Simulation summary

## lone Sb adatom at a square-microfaceted A step on Au(111)
transition-state theory on r2SCAN+rVV10 results
remark: this method missed its lab check on barriers; the prefactor is assumed, and may be tenfold off; only a scale, as the barrier is under 3 kT
exchange-mediated step-descent rate per path, 400 °C: 2.2e+11 s⁻¹

## Pd/Rh(111) (single adatom, B step, triangular microfacet)
transition-state theory on RPBE with PBEsol's prefactor results
remark: the same calculation in r2SCAN+rVV10 missed its lab check on barriers; the prefactor is assumed, and may be tenfold off
exchange-mediated step-descent rate per path, 25 °C: 33 s⁻¹
exchange-mediated step-descent rate per path, 100 °C: 4600 s⁻¹
exchange-mediated step-descent rate per path, 250 °C: 1.3e+06 s⁻¹
exchange-mediated step-descent rate per path, 400 °C: 3e+07 s⁻¹